Formula  System  Method  Remark  Gibbs energy of the reactant complex relative to the separated reactants (25 °C) [kJ/mol]  Gibbs energy of the first transition state relative to the separated reactants (Si-O forms and H transfer, 25 °C) [kJ/mol]  Gibbs energy of the first intermediate relative to the separated reactants (adduct, 25 °C) [kJ/mol]  Gibbs energy of the second transition state relative to the separated reactants (2 H transfers, 25 °C) [kJ/mol]  Gibbs energy of the second intermediate relative to the separated reactants (adduct, 25 °C) [kJ/mol]  Gibbs energy of the third transition state relative to the separated reactants (Si-N breaks, 25 °C) [kJ/mol]
aqueous-phase Si–N bond cleavage by H2O, aided by F⁻, in the SiN_x model cluster Si(NHSiH3)2(OH)-NHSiH3  extra explicit waters: 3, etchant: 1 M, mechanism: associative  ωB97M-V/C-PCM//B3LYP-D4  this method missed its lab check  12.5  86.9  69.8  93.2  49.6  46.1